DFT results

gaseous AsFCl2⁻, doublet, anion of: dichlorofluoroarsine by ωB97X-D3(BJ) → As-F internuclear distance 1.755 Å, As(center)–Cl(ligand) distance 2.442 Å, Cl–As–Cl interatomic angle 178 degrees, Cl–As–F interatomic angle 89 degrees